DFT results

Q: What does r2SCAN+rVV10 give for YLiI₃ (space group P2₁/m)?
A: The electron mass (along b) is 0.47 m_e and the electron mass (along [10−1]) is 4.6 m_e.

Q: What does r²SCAN give for FeCa₂LiN₂ (space group P4₂/mnm)?
A: The electron mass (in the ab plane) is 0.72 m_e.

Task: estimate the r2SCAN+rVV10 result for C₁₄H₂₈Li₄O₂₀ (space group P1̄).
Answer: electron mass (at 17° from c) 31 m_e

Q: What does r²SCAN give for Zn₂CuSrF₈ (space group Cmmm)?
A: The electron mass (along a) is 31 m_e and the electron mass (along c) is 35 m_e.

Q: What does r2SCAN+rVV10 give for BaYAgS3 (space group P21/m)?
A: The electron mass (along b) is 0.33 m_e, the electron mass (at 5° from a) is 0.40 m_e and the electron mass (at 5° from the normal to the ab plane) is 2.2 m_e.

Q: What does r2SCAN+rVV10 give for SrAcAgS3 (space group Cmcm)?
A: The electron mass (along a) is 0.49 m_e, the electron mass (along b) is 1.3 m_e and the electron mass (along c) is 1.3 m_e.

Q: What does r²SCAN give for PaTl₂RbF₈ (space group I4̄m2)?
A: The electron mass (in the ab plane) is 42 m_e.

Q: What does r2SCAN+U give for Mn₄Sm₈Ba₅O₂₁ (space group I4/m)?
A: The electron mass (in the ab plane) is 7.3 m_e and the electron mass (along c) is 1.2 m_e.

Q: What does r2SCAN+U give for MnNi₂F₆ (space group P3̄1m)?
A: The electron mass (in the ab plane) is 5.6 m_e and the electron mass (along c) is 3.4 m_e.

Q: What does r2SCAN+rVV10 give for C22H16O (space group P-1)?
A: The electron mass (at 2° from c) is 9.5 m_e.

Task: estimate the r²SCAN result for BaCrO4 (space group P21/c).
Answer: electron mass (along b) 6.6 m_e, electron mass (at 20° from the normal to the ab plane) 7.2 m_e and electron mass (at 20° from a) 14 m_e

Task: estimate the r2SCAN+U result for PbCrF5 (space group C2/c).
Answer: electron mass (along c) 0.77 m_e

Task: estimate the r2SCAN+rVV10 result for LiGeN (space group P6₃mc).
Answer: electron mass (in the ab plane) 0.46 m_e and electron mass (along c) 0.73 m_e

Task: estimate the r2SCAN+rVV10 result for Ba₄SbPCl₂ (space group P2/m).
Answer: electron mass (at 4° from the normal to the bc plane) 0.45 m_e, electron mass (along b) 0.47 m_e and electron mass (at 4° from c) 0.51 m_e

Task: estimate the r²SCAN result for AuNaH₂ (space group R3̄m).
Answer: electron mass (in the ab plane) 0.21 m_e and electron mass (along c) 1.0 m_e

Q: What does r²SCAN give for Ga₂Ca₃N₄ (space group C2/m)?
A: The electron mass (at 13° from [101]) is 0.21 m_e and the electron mass (across that direction) is 0.43 m_e.